Computed values

With r²SCAN, we obtain for cleavage fracture along a (100) sheet of H_i defects in gallium sesquioxide in C2/m (β-gallia structure, axes ordered b < c < a, monoclinic angle 104°, H coverage 5.64 nm⁻² or 1 per 2D primitive cell, neutral cell, cleavage across a 1.83 Å interplanar gap, both faces O-terminated, H left on the relaxed surfaces after cleavage) a work function (of the face with H) of 2.82 eV.
Calculations on iridium(430) surface in Fm-3m (miscut from (110), without reconstruction) with r2SCAN+rVV10 on rescaled PBEsol geometries (remark: not checked against measurements) yield a work function of 5.00 eV. In the lab, Ir (fcc, Fm-3m) shows a work function of 5.3 eV (polycrystal).
Calculations on Au(111) under 3% of biaxial tension with PBEsol yield a work function of 5.15 eV.
With RPBE, we obtain for tensile-strained Pt(111), 1.5% biaxial (remark: the program warned about an electronic state) a work function of 5.51 eV.
With RPBE, we obtain for an epitaxial two-monolayer Zn film constrained to the in-plane lattice of its Cu(100) substrate (remark: the added element's arrangement is assumed) a work function of 4.21 eV.
With r²SCAN, we obtain for indium monophosphide(100) surface in F-43m (20.7 Å thick slab with P- and In-terminated faces, cleaved between planes 1.48 Å apart, relaxed in a (1×1) surface cell) (remark: the clean faces are a reconstruction, which may need heat to form; may depend on the slab's thickness) a work function (on the side cut with P outermost) of 4.37 eV and a work function (on the side cut with In outermost) of 4.55 eV.
With r²SCAN, we obtain for the (111) surface of PbSe in Fm-3m (17.8 Å slab, relaxed in the 1×1 cell, cut between atomic planes 1.78 Å apart, with Se outermost on one side and Pb on the other) (remark: may depend on the slab's thickness) a work function (on the side cut with Se outermost) of 6.21 eV and a work function (on the side cut with Pb outermost) of 3.00 eV.
Calculations on magnesium monoxide(111) surface in Fm-3m (17.0 Å thick slab with O- and Mg-terminated faces, cleaved between planes 1.21 Å apart, relaxed in a (1×1) surface cell) with r²SCAN (remark: may depend on the slab's thickness) yield a work function (on the side cut with O outermost) of 6.83 eV and a work function (on the side cut with Mg outermost) of 4.95 eV.
With r²SCAN, we obtain for germanium(100) surface in Fd-3m (slab t = 19.9 Å, (1×1) relaxed, layer spacing at cut d = 1.42 Å) a work function of 4.57 eV. Experiment gives Ge (cubic, Fd-3m) a work function of 4.8 eV (300 K).